## InGaZnO4 quenched into the amorphous state at 3 K ps⁻¹, O atom (bonded to 2 Ga and 1 Zn; 3.16 Å from the defect) at an O vacancy (charge 0; the missing O was bonded to 2 Ga and 1 Zn; nearest metals Zn at 1.4 Å, Ga at 1.6 Å, Ga at 2.6 Å, Ga at 3.2 Å and Zn at 3.5 Å)
r2SCAN results
remark: such values missed their lab check; a learned potential made the glass
C_Q (e²qQ/h) of ¹⁷O: 4.91 MHz
η (EFG): 0.51